First-principles data

CaF2 (space group Fm-3m), fluorite-type structure, in tension along [100], other stresses relaxed by PBEsol (remark: past the first instability in r2SCAN) -> true tensile stress (at 42.5% tensile strain) 39.0 GPa, true tensile stress (at 45% tensile strain) 39.5 GPa, true tensile stress (at 47.5% tensile strain) 39.8 GPa, true tensile stress (at 50% tensile strain) 40.0 GPa, true tensile stress (at 52.5% tensile strain) 39.9 GPa, true tensile stress (at 55% tensile strain) 39.8 GPa
GaAs (gallium monoarsenide) (space group F-43m), uniaxial tension along [100] superimposed on a constant hydrostatic pressure of 4 GPa, other stress components relaxed, stress and strain relative to the hydrostatic state by r²SCAN -> true tensile stress (at 30% tensile strain) 23.9 GPa, true tensile stress (at 32.5% tensile strain) 23.4 GPa
RuAl (ruthenium monoaluminide) (space group Pm-3m), uniaxial tension along [111] superimposed on a constant hydrostatic pressure of 4 GPa, other stress components relaxed, stress and strain relative to the hydrostatic state by RPBE (remark: past the first instability in r2SCAN) -> true tensile stress (at 30% tensile strain) 22.4 GPa
WSi2 (tungsten silicide) (space group I4/mmm), C11b-type structure, tensile axis [001], uniaxial stress state by PBEsol (remark: past the first instability in r2SCAN) -> true tensile stress (at 10% tensile strain) 32.2 GPa, true tensile stress (at 12.5% tensile strain) 34.9 GPa, true tensile stress (at 15% tensile strain) 36.3 GPa, true tensile stress (at 17.5% tensile strain) 37.0 GPa, true tensile stress (at 20% tensile strain) 36.4 GPa, true tensile stress (at 22.5% tensile strain) 35.4 GPa
SiO2 (silicon(IV) oxide) (space group P3_121), trigonal α-quartz lattice, stretched along [10-10], other strains unconstrained by r²SCAN (remark: past the peak, where the crystal may have given way) -> true tensile stress (at 45% tensile strain) 61.7 GPa
C (space group Fd-3m), under a constant hydrostatic pressure of 8 GPa, in tension along [100], other stresses relaxed, stress and strain counted from the hydrostatic state by r²SCAN -> true tensile stress (at 15% tensile strain) 143.5 GPa, true tensile stress (at 17.5% tensile strain) 161.1 GPa, true tensile stress (at 20% tensile strain) 176.5 GPa, true tensile stress (at 22.5% tensile strain) 190.1 GPa, true tensile stress (at 25% tensile strain) 201.8 GPa, true tensile stress (at 27.5% tensile strain) 211.4 GPa
NiAl (space group Pm-3m), under a constant hydrostatic pressure of 4 GPa, in tension along [100], other stresses relaxed, stress and strain counted from the hydrostatic state by PBEsol (remark: past the first instability in r2SCAN) -> true tensile stress (at 55% tensile strain) 46.1 GPa, true tensile stress (at 57.5% tensile strain) 46.7 GPa, true tensile stress (at 60% tensile strain) 46.9 GPa, true tensile stress (at 62.5% tensile strain) 46.8 GPa, true tensile stress (at 65% tensile strain) 46.5 GPa, true tensile stress (at 67.5% tensile strain) 45.8 GPa
MoSi2 (moly disilicide) (space group I4/mmm), C11b structure, uniaxial strain perpendicular to (110), in-plane lattice parameters fixed by PBEsol (remark: past the first instability in r2SCAN) -> true tensile stress (at 30% tensile strain) 39.1 GPa
GaN (gallium mononitride) (space group P6_3mc), ordered alloy formed by replacing 1 out of every 4 Ga atoms with Al, WZ structure, P3m1 Ga3AlN4 cell, charge state q = 0, Al substituted on whole (0001) planes, tension ∥ [0001], other σij = 0 by RPBE -> true tensile stress (at 1% tensile strain) 3.16 GPa, true tensile stress (at 2.5% tensile strain) 7.82 GPa, true tensile stress (at 5% tensile strain) 15.1 GPa, true tensile stress (at 7.5% tensile strain) 21.4 GPa, true tensile stress (at 10% tensile strain) 26.1 GPa, true tensile stress (at 12.5% tensile strain) 28.1 GPa
Si (elemental silicon) (space group Fd-3m), uniaxial deformation normal to the (111) planes, Poisson effect suppressed by PBEsol -> true tensile stress (at 1.2% tensile strain) 2.26 GPa, true tensile stress (at 3% tensile strain) 5.45 GPa, true tensile stress (at 6% tensile strain) 10.2 GPa, true tensile stress (at 9% tensile strain) 14.1 GPa, true tensile stress (at 12% tensile strain) 17.2 GPa, true tensile stress (at 15% tensile strain) 19.2 GPa
Ag (metallic silver) (space group Fm-3m), under uniaxial tension along [110], all other stress components relaxed by PBEsol -> true tensile stress (at 1% tensile strain) 0.85 GPa, true tensile stress (at 2.5% tensile strain) 1.85 GPa, true tensile stress (at 5% tensile strain) 2.91 GPa, true tensile stress (at 6.2% tensile strain) 3.12 GPa, true tensile stress (at 7.5% tensile strain) 3.23 GPa, true tensile stress (at 8.8% tensile strain) 3.15 GPa
BaTiO3 (barium titanium oxide) (space group P4mm), tetragonal perovskite structure, in tension along [100], other stresses relaxed by RPBE (remark: in r2SCAN the structure is unstable, or nearly so, even before it's strained) -> true tensile stress (at 1% tensile strain) 1.32 GPa, true tensile stress (at 2.5% tensile strain) 3.36 GPa, true tensile stress (at 5% tensile strain) 6.50 GPa, true tensile stress (at 7.5% tensile strain) 9.13 GPa, true tensile stress (at 10% tensile strain) 11.2 GPa, true tensile stress (at 12.5% tensile strain) 12.9 GPa
CoSi2 (space group Fm-3m), fluorite-type structure, in tension along [100], other stresses relaxed by r²SCAN (remark: run without spin, though a magnetic state lies lower at the highest stress; past the first instability in r2SCAN) -> true tensile stress (at 45% tensile strain) 40.5 GPa, true tensile stress (at 47.5% tensile strain) 41.3 GPa, true tensile stress (at 50% tensile strain) 42.0 GPa, true tensile stress (at 52.5% tensile strain) 42.4 GPa, true tensile stress (at 55% tensile strain) 42.6 GPa, true tensile stress (at 57.5% tensile strain) 42.7 GPa
BN (boron nitride) (space group F-43m), under uniaxial tension along [110], all other stress components relaxed by RPBE -> true tensile stress (at 1% tensile strain) 8.27 GPa, true tensile stress (at 2.5% tensile strain) 19.7 GPa, true tensile stress (at 5% tensile strain) 36.1 GPa, true tensile stress (at 7.5% tensile strain) 49.6 GPa, true tensile stress (at 10% tensile strain) 60.3 GPa, true tensile stress (at 12.5% tensile strain) 68.5 GPa
TaN (tantalum(III) nitride) (space group P-6m2), WC prototype, tensile loading in the [2-1-10] direction at fixed hydrostatic pressure P = 4 GPa, other stresses relaxed, stress and strain referenced to equilibrium at P by PBEsol -> true tensile stress (at 27.5% tensile strain) 63.7 GPa
Ta (elemental tantalum) (space group Im-3m), uniaxial tension along [111] superimposed on a constant hydrostatic pressure of 8 GPa, other stress components relaxed, stress and strain relative to the hydrostatic state by PBEsol -> true tensile stress (at 1% tensile strain) 2.28 GPa, true tensile stress (at 2.5% tensile strain) 5.50 GPa, true tensile stress (at 5% tensile strain) 9.94 GPa, true tensile stress (at 7.5% tensile strain) 12.4 GPa, true tensile stress (at 10% tensile strain) 13.7 GPa, true tensile stress (at 12.5% tensile strain) 16.8 GPa